* W5Mn3 [I4/mmm]: r2SCAN meta-GGA (remark: doubtful) lowest optical phonon at the zone centre (negative if imaginary) 114.2 cm⁻¹
* ordered In₀.₄Al₀.₆N [C2/m, #12]: GLLB-SC hole mass (harmonic mean over directions) 0.677 m_e
* CuBaPS₄ [I4̄, #82]: SevenNet-l3i5 (machine-learned potential) formation energy -0.8 eV/atom
* L12 Co₃Nb [Pm3̄m, #221], [001] axis strained by +1.6%, remaining dimensions unchanged: PET-MAD-S 1.6 (machine-learned potential) energy relative to the unstrained cell 3.394 meV/atom, uniaxial stress, positive in tension 5.755 GPa
* Ge2Si3 [Imma], +1% biaxial strain in the (010) plane: DFT (PBEsol) volume 21 Å³/atom
* CuAl₃W₁₀Ti₂ [Fmm2, #42]: r2SCAN+D3(BJ)-ATM density of states within about 0.4 eV of the Fermi level 0.739 states/eV per atom
* Zn₂Pb₄Se₅Te [P3m1, #156]: PET-MAD-S 1.6 (machine-learned potential) (remark: without LO-TO splitting) highest zone-center phonon frequency 207 cm-1
* Al₄In₂As₃P₃ [P3m1, #156]: DFT (PBEsol) lowest optical phonon at the zone centre (negative if imaginary) 35.28 cm⁻¹
* BiTiF6 [R-3], +0.75% uniaxial strain along [0001]: DFT (PBEsol) density of states within about 0.2 eV of the Fermi level 0.848 states/eV per atom, spin polarisation near the Fermi level 99.99 %, largest spin moment on one atom 0.858 μB, energy relative to the unstrained cell 0.242 meV/atom, uniaxial stress, positive in tension 0.149 GPa
* AlInIr₂Ti₂Mg₂ [P4̄m2, #115], +0.5% isotropic strain within the (001) plane: MVS calculated smallest direct gap 1.354 eV
* PdHf₂N [Cmcm, #63]: MACE-MPA-0 (machine-learned potential) shear modulus (Hill average) 38.35 GPa, Young's modulus (Hill average) 107.1 GPa, Poisson's ratio (Hill average) 0.397, longitudinal speed of sound in a polycrystal 4.105 km/s, transverse speed of sound in a polycrystal 1.698 km/s, elastic Debye temperature 232.4 K
* CoAu5 [C2/m]: N12 density of states within about 0.2 eV of the Fermi level 0.759 states/eV per atom, spin polarisation near the Fermi level -63.84 %, largest spin moment on one atom 1.674 μB
* C₄H₆I₂N₂Zn [Cmcm, #63], under an applied pressure of 8 GPa: r2SCAN+rVV10 calculated band gap 3.2 eV
* Ga₂Ir₂Cd [P4/mbm, #127], at the lattice parameters of MgIr₂Ga₂: optB88-vdW density of states within about 0.2 eV of the Fermi level 0.256 states/eV per atom
* CuAgSbO3 [Pc], at 10 GPa: HSE06 hybrid DFT calculated band gap 2.6 eV
* Ga4Si3GeO14 [R-3m]: DFT (PBEsol) onset of strong absorption (10 per μm) 3.885 eV, reflectance at 589 nm 14.41 %, refractive index at 589 nm 2.224, extinction coefficient at 589 nm 0.000, refractive index at 193 nm 2.200, extinction coefficient at 193 nm 0.485
* ordered GaTe₀.₂₅S₀.₇₅ [Pm, #6], P1 ordered phase, 39% dissimilar pairs: HSE06+D3(BJ) calculated band gap 1.8 eV
* Ga₃Ru₂Ti₃ [P6̄2m, #189]: DFT (PBEsol) formation energy -0.5 eV/atom
* C₂₀H₁₂N₄S₄ [C2/c, #15], under an applied pressure of 3 GPa: HSE06+D3(BJ) calculated smallest direct gap 1.797 eV
* Cu₃Cr [Pmmn, #59], +1% isotropic strain within the (001) plane: DFT (PBEsol) volume 12 Å³/atom
* W₂TiHfSi₄ [Pmmm, #47]: rMS-RPBEl calculated band gap 0.0 eV
* BiTiSr₂Se₆ [R3̄, #148]: MACE-MPA-0 (machine-learned potential) elastic constant C11 67.03 GPa, elastic constant C12 50.23 GPa, elastic constant C13 31.74 GPa, elastic constant C33 22.95 GPa, elastic constant C44 3.25 GPa
* η-Mn₃N₂ [I4/mmm, #139], (100)-layered antiferromagnetic order: r2SCAN meta-GGA volume 11 Å³/atom
* Ti3Ru4Ir2Al3 [P-3m1]: TM (remark: doubtful: the average over energy may be far from the value at the Fermi level itself, and can even change the other way) density of states within about 0.4 eV of the Fermi level 0.504 states/eV per atom
* RuPdSi [P4/nmm]: TPSS calculated band gap 0.0 eV
* Ga₂Al₂BP₅ [R3m, #160], R3m ordered phase, 29% dissimilar pairs: r2SCAN meta-GGA volume 19 Å³/atom
* Pd₃Nb₄ [P6/mmm, #191]: DFT (PBEsol) (remark: without LO-TO splitting) highest zone-center phonon frequency 327 cm-1
* 3R-Lu₂CCl₂, -2% uniaxial strain parallel to [11̄00]: TASK (remark: doubtful) hole mass (harmonic mean over directions) 1.102 m_e
* cubic perovskite NiKF₃: r2SCAN meta-GGA volume 13 Å³/atom
* FeCo3Al4 [P4/mmm]: PBEsol+SOC net magnetic moment 0.0 μB/atom
* SnHgRb₂Se₄ [I4̄2m, #121]: DFT (PBEsol) bulk modulus 21 GPa
* Cs2NaNF6 [Fm-3m]: HSE06 hybrid DFT (remark: doubtful) hole mass (harmonic mean over directions) 6.697 m_e